First-principles data

## tetragonal ordered BaIn₀.₅Ga₁.₅Ge₂ [P4̄m2]
SOGGA results
density of states within about 0.4 eV of the Fermi level: 0.385 states/eV per atom

## tetragonal Pd₄Au₅ [I4/mmm]
HISS results
density of states within about 0.2 eV of the Fermi level: 0.232 states/eV per atom